Calculated properties

Within HSE06 (relaxed in HSE06), a doubly H-occupied O vacancy in amorphous InGaZnO<sub>4</sub> (mean over sites) (remark: a learned potential made the glass; not checked against measurements) is found to have a lowest energy barrier for converting two metal-bonded hydrogen atoms into one metal-bonded hydrogen and a hydroxyl group in a single hop (charge state 0) of 1.34 eV and a min. hopping barrier (single hop), H moving among metals, charge state 0 of 0.77 eV.